First-principles data

## triclinic Cs4Fe2S5 in P-1, #2
r2SCAN+rVV10 results
band gap pressure coefficient: -46.5 meV/GPa
calculated bandgap volume deformation potential αV: 0.88 eV
calculated direct band gap deformation potential ∂Eg,dir/∂ln V: 0.86 eV
d ln M/d ln V: 0.11
hydrostatic bulk modulus: 19.0 GPa

## VSiP in C2/m
r2SCAN results
formation energy per atom: -0.49 eV/atom

## tetragonal CuHoP2 in P4/nmm, #129
r2SCAN results
⟨V_Bader⟩(Ho): 14.8 Å^3
⟨V_Bader⟩(Cu): 11.5 Å^3
⟨V_Bader⟩(P): 20.0 Å^3

## orthorhombic CuGaNiPt in Pmmm, #47
r2SCAN results
⟨V_Bader⟩(Ni): 11.3 Å^3
⟨V_Bader⟩(Pt): 17.9 Å^3
⟨V_Bader⟩(Cu): 10.7 Å^3
⟨V_Bader⟩(Ga): 11.0 Å^3

## triclinic C16H14N4O3S in P-1, #2
r2SCAN results
r2SCAN band gap without spin-orbit coupling: 1.55 eV

## rhombohedral MgRh4Y3 in R-3m, #166
r2SCAN results
G: 44.5 GPa
Young's modulus E: 119 GPa
Poisson's coefficient ν: 0.33
volumetric mass density: 7.80 g cm⁻³
hydrostatic bulk modulus: 117 GPa
universal anisotropy factor AU: 0.02

## tetragonal Ga4NiPd3Sr2 in P-4m2, #115
r2SCAN results
mean net atomic charge of Sr from Bader analysis: 1.41 e
mean net atomic charge of Ni from Bader analysis: -0.44 e
mean net atomic charge of Pd from Bader analysis: -0.97 e
mean net atomic charge of Ga from Bader analysis: 0.14 e

## RhGe2Te2Se2 in C2/m
r2SCAN+rVV10 results
unscreened Drude plasma energy: 2.74 eV
minimum unscreened ħω_p over polarizations: 2.33 eV
lowest plasmon frequency: 18.44 eV
opaque-surface solar absorptance α_sol: 57 %
VLT (10 nm film): 30 %
energy width ΔE of the hyperbolic window: 0.00 eV

## trigonal AsIrMnO6 in P-31c, #163
r2SCAN+U results
calculated E_CBM − E_VBM in the gapped spin channel: 3.57 eV

## cubic Ca12InNi6 in Im-3, #204
r2SCAN results
Vzz at the Ca nucleus: 2.00 ×10²¹ V/m²
ηQ(Ca): 0.10
absolute value of eQV_zz/h at the calcium nucleus: 1.98 MHz
highest Ca NQR frequency: 0.423 MHz
Vzz at the Ni nucleus: 1.90 ×10²¹ V/m²
ηQ(Ni): 0.26

## trigonal Se4Te2TiW2 in P3m1, #156
HSE06 results
calculated energy gap including spin-orbit interaction: 0.00 eV

## monoclinic Mo2P in P21/m, #11
r2SCAN results
ρλ along the worst axis: 30.3 ×10⁻¹⁶ Ω m²